Calculated properties

hafnium disilicide (Fddd); r²SCAN; ε″ (interband, 0.5 eV): 22; ε″ (interband, 0.75 eV): 17; ε″ (interband, 1 eV): 22; ε″ (interband, 1.25 eV): 23; ε″ (interband, 1.5 eV): 21; ε″ (interband, 2 eV): 22
Y2PtCu3Ge4 (P-4m2); r²SCAN; ε″ (interband, 0.5 eV): 62; ε″ (interband, 0.75 eV): 49; ε″ (interband, 1 eV): 31; ε″ (interband, 1.25 eV): 24; ε″ (interband, 1.5 eV): 20; ε″ (interband, 2 eV): 16
YRuIn4 (Pmma); r²SCAN; ε″ (interband, 0.5 eV): 24; ε″ (interband, 0.75 eV): 22; ε″ (interband, 1 eV): 25; ε″ (interband, 1.25 eV): 32; ε″ (interband, 1.5 eV): 34; ε″ (interband, 2 eV): 24
ZrTl (P4/mmm); r²SCAN; ε″ (interband, 0.5 eV): 22; ε″ (interband, 0.75 eV): 21; ε″ (interband, 1 eV): 13; ε″ (interband, 1.25 eV): 15; ε″ (interband, 1.5 eV): 18; ε″ (interband, 2 eV): 18
Rh4GeSb3 (Pm); r²SCAN; ε″ (interband, 3 eV): 16; ε″ (interband, 5 eV): 13
ScAu3Al2 (P6_3/mmc); r²SCAN; ε″ (interband, 3 eV): 13; ε″ (interband, 5 eV): 5.9
Mg5Hf (P4/mmm); r²SCAN; ε″ (interband, 3 eV): 6.1; ε″ (interband, 5 eV): 1.7
YAu3 (Pmmn); r²SCAN; ε″ (interband, 3 eV): 6.7; ε″ (interband, 5 eV): 7.5
Y4SbTe7 (P-4m2); r2SCAN+rVV10; ε″ (interband, 0.5 eV): 7.3; ε″ (interband, 0.75 eV): 8.5; ε″ (interband, 1 eV): 4.5; ε″ (interband, 1.25 eV): 3.1; ε″ (interband, 1.5 eV): 3.3; ε″ (interband, 2 eV): 4.2
Zr2WIn (P4/mmm); r²SCAN; ε″ (interband, 3 eV): 26; ε″ (interband, 5 eV): 12
Ca2Y2Zn3 (R-3m); r²SCAN; ε″ (interband, 0.5 eV): 102; ε″ (interband, 0.75 eV): 42; ε″ (interband, 1 eV): 25; ε″ (interband, 1.25 eV): 21; ε″ (interband, 1.5 eV): 14; ε″ (interband, 2 eV): 9.1
YNi2Ga2 (I4/mmm); r²SCAN; ε″ (interband, 3 eV): 9.1; ε″ (interband, 5 eV): 9.0